Q: What does r2SCAN give for HfTaC2 (space group P4/mmm)?
A: The plasma frequency is 6.62 eV, the rms Fermi velocity is 8.73 ×10⁵ m/s, the resistivity times mean free path is 10.0 ×10⁻¹⁶ Ω m², the lowest plasma frequency is 6.44 eV, the highest plasma frequency is 6.97 eV and the resistivity times mean free path along best axis is 9.16 ×10⁻¹⁶ Ω m².

Q: What does r2SCAN give for Pt2Ti2Zn (space group P4/mbm)?
A: The plasma frequency is 3.83 eV, the rms Fermi velocity is 4.74 ×10⁵ m/s, the resistivity times mean free path is 17.0 ×10⁻¹⁶ Ω m², the lowest plasma frequency is 2.57 eV, the highest plasma frequency is 5.54 eV and the resistivity times mean free path along best axis is 8.99 ×10⁻¹⁶ Ω m².

Q: What does r2SCAN give for Fe6Ga6Hf (space group Immm)?
A: The plasma frequency is 2.93 eV, the rms Fermi velocity is 3.59 ×10⁵ m/s, the resistivity times mean free path is 22.8 ×10⁻¹⁶ Ω m², the lowest plasma frequency is 2.65 eV, the highest plasma frequency is 3.29 eV and the resistivity times mean free path along best axis is 21.1 ×10⁻¹⁶ Ω m².

Task: estimate the r2SCAN result for Al3Sr3Zn8 (space group Immm).
Answer: plasma frequency 3.87 eV, rms Fermi velocity 5.25 ×10⁵ m/s, resistivity times mean free path 18.9 ×10⁻¹⁶ Ω m², lowest plasma frequency 2.83 eV, highest plasma frequency 4.91 eV and resistivity times mean free path along best axis 12.4 ×10⁻¹⁶ Ω m²

Task: estimate the r2SCAN result for Fe2Al3Si3 (space group P21/c).
Answer: plasma frequency 1.90 eV, rms Fermi velocity 2.77 ×10⁵ m/s, resistivity times mean free path 41.9 ×10⁻¹⁶ Ω m², lowest plasma frequency 1.15 eV, highest plasma frequency 2.50 eV and resistivity times mean free path along best axis 27.2 ×10⁻¹⁶ Ω m²

Task: estimate the r2SCAN result for In2Pd3Ti2 (space group R-3m).
Answer: plasma frequency 2.31 eV, rms Fermi velocity 2.93 ×10⁵ m/s, resistivity times mean free path 30.0 ×10⁻¹⁶ Ω m², lowest plasma frequency 1.96 eV, highest plasma frequency 2.87 eV and resistivity times mean free path along best axis 20.4 ×10⁻¹⁶ Ω m²

Q: What does r2SCAN give for AuNi2PdSc4 (space group R-3m)?
A: The plasma frequency is 5.24 eV, the rms Fermi velocity is 5.48 ×10⁵ m/s, the resistivity times mean free path is 10.3 ×10⁻¹⁶ Ω m², the lowest plasma frequency is 5.21 eV, the highest plasma frequency is 5.25 eV and the resistivity times mean free path along best axis is 10.3 ×10⁻¹⁶ Ω m².

Q: What does r2SCAN give for GdMn12 (space group Imm2)?
A: The plasma frequency is 1.20 eV, the rms Fermi velocity is 1.53 ×10⁵ m/s, the resistivity times mean free path is 56.9 ×10⁻¹⁶ Ω m², the lowest plasma frequency is 0.75 eV, the highest plasma frequency is 1.64 eV and the resistivity times mean free path along best axis is 32.3 ×10⁻¹⁶ Ω m².

Task: estimate the r2SCAN+rVV10 result for SrBi3 (space group C2/m).
Answer: plasma frequency 2.98 eV, rms Fermi velocity 6.97 ×10⁵ m/s, resistivity times mean free path 41.7 ×10⁻¹⁶ Ω m², lowest plasma frequency 1.75 eV, highest plasma frequency 3.61 eV and resistivity times mean free path along best axis 29.9 ×10⁻¹⁶ Ω m²

Task: estimate the r2SCAN result for Rh3Pt4 (space group Immm).
Answer: plasma frequency 7.16 eV, rms Fermi velocity 4.30 ×10⁵ m/s, resistivity times mean free path 4.81 ×10⁻¹⁶ Ω m², lowest plasma frequency 6.87 eV, highest plasma frequency 7.66 eV and resistivity times mean free path along best axis 4.07 ×10⁻¹⁶ Ω m²

Q: What does r2SCAN give for AgAuPt2Sc4 (space group R-3m)?
A: The plasma frequency is 4.83 eV, the rms Fermi velocity is 5.08 ×10⁵ m/s, the resistivity times mean free path is 11.3 ×10⁻¹⁶ Ω m², the lowest plasma frequency is 4.58 eV, the highest plasma frequency is 4.95 eV and the resistivity times mean free path along best axis is 10.8 ×10⁻¹⁶ Ω m².

Q: What does r2SCAN give for Ta3Rh5 (space group Cmmm)?
A: The plasma frequency is 4.12 eV, the rms Fermi velocity is 3.89 ×10⁵ m/s, the resistivity times mean free path is 12.3 ×10⁻¹⁶ Ω m², the lowest plasma frequency is 3.48 eV, the highest plasma frequency is 4.49 eV and the resistivity times mean free path along best axis is 10.3 ×10⁻¹⁶ Ω m².

Task: estimate the r2SCAN result for BiNb2O6 (space group C2/m).
Answer: plasma frequency 1.72 eV, rms Fermi velocity 3.54 ×10⁵ m/s, resistivity times mean free path 60.0 ×10⁻¹⁶ Ω m², lowest plasma frequency 0.18 eV, highest plasma frequency 2.82 eV and resistivity times mean free path along best axis 22.4 ×10⁻¹⁶ Ω m²

Task: estimate the r2SCAN result for La6Pt2Ru (space group P2_1/c).
Answer: plasma frequency 1.84 eV, rms Fermi velocity 2.00 ×10⁵ m/s, resistivity times mean free path 31.5 ×10⁻¹⁶ Ω m², lowest plasma frequency 1.79 eV, highest plasma frequency 1.92 eV and resistivity times mean free path along best axis 28.6 ×10⁻¹⁶ Ω m²

Task: estimate the r2SCAN result for Cu2GaMg (space group Fm-3m).
Answer: plasma frequency 8.00 eV, rms Fermi velocity 12.9 ×10⁵ m/s and resistivity times mean free path 10.0 ×10⁻¹⁶ Ω m²

Task: estimate the r2SCAN result for Nb2Ti (space group I4/mmm).
Answer: plasma frequency 5.96 eV, rms Fermi velocity 3.54 ×10⁵ m/s, resistivity times mean free path 5.33 ×10⁻¹⁶ Ω m², lowest plasma frequency 4.82 eV, highest plasma frequency 6.46 eV and resistivity times mean free path along best axis 4.62 ×10⁻¹⁶ Ω m²

Task: estimate the r2SCAN result for Al3Ga4La2 (space group Cmce).
Answer: plasma frequency 3.49 eV, rms Fermi velocity 5.09 ×10⁵ m/s, resistivity times mean free path 22.2 ×10⁻¹⁶ Ω m², lowest plasma frequency 2.94 eV, highest plasma frequency 3.83 eV and resistivity times mean free path along best axis 18.7 ×10⁻¹⁶ Ω m²

Q: What does r2SCAN give for TiMoN (space group P4/nmm)?
A: The plasma frequency is 4.84 eV, the rms Fermi velocity is 4.52 ×10⁵ m/s, the resistivity times mean free path is 10.4 ×10⁻¹⁶ Ω m², the lowest plasma frequency is 4.73 eV, the highest plasma frequency is 5.06 eV and the resistivity times mean free path along best axis is 9.06 ×10⁻¹⁶ Ω m².

Q: What does r2SCAN give for Ga6Hf4Ir7 (space group Im-3m)?
A: The plasma frequency is 2.02 eV, the rms Fermi velocity is 1.81 ×10⁵ m/s and the resistivity times mean free path is 23.5 ×10⁻¹⁶ Ω m².

Q: What does r2SCAN give for HfMo2Nb2 (space group Cmcm)?
A: The plasma frequency is 5.92 eV, the rms Fermi velocity is 4.69 ×10⁵ m/s, the resistivity times mean free path is 7.28 ×10⁻¹⁶ Ω m², the lowest plasma frequency is 4.83 eV, the highest plasma frequency is 6.79 eV and the resistivity times mean free path along best axis is 5.54 ×10⁻¹⁶ Ω m².

Q: What does r2SCAN give for AgCuS2 (space group Pmmm)?
A: The plasma frequency is 4.38 eV, the rms Fermi velocity is 6.00 ×10⁵ m/s, the resistivity times mean free path is 15.7 ×10⁻¹⁶ Ω m², the lowest plasma frequency is 3.12 eV, the highest plasma frequency is 5.87 eV and the resistivity times mean free path along best axis is 9.07 ×10⁻¹⁶ Ω m².

Q: What does r2SCAN give for Au4MnPd (space group C2/m)?
A: The plasma frequency is 4.87 eV, the rms Fermi velocity is 6.86 ×10⁵ m/s, the resistivity times mean free path is 15.4 ×10⁻¹⁶ Ω m², the lowest plasma frequency is 4.27 eV, the highest plasma frequency is 5.43 eV and the resistivity times mean free path along best axis is 12.3 ×10⁻¹⁶ Ω m².

Q: What does r2SCAN+rVV10 give for BaCu2Sr (space group P6_3mc)?
A: The plasma frequency is 2.93 eV, the rms Fermi velocity is 4.79 ×10⁵ m/s, the resistivity times mean free path is 30.8 ×10⁻¹⁶ Ω m², the lowest plasma frequency is 2.85 eV, the highest plasma frequency is 3.07 eV and the resistivity times mean free path along best axis is 29.9 ×10⁻¹⁶ Ω m².

Task: estimate the r2SCAN result for Au3La2Zn (space group Fmmm).
Answer: plasma frequency 4.30 eV, rms Fermi velocity 5.03 ×10⁵ m/s, resistivity times mean free path 14.8 ×10⁻¹⁶ Ω m², lowest plasma frequency 3.93 eV, highest plasma frequency 4.62 eV and resistivity times mean free path along best axis 13.3 ×10⁻¹⁶ Ω m²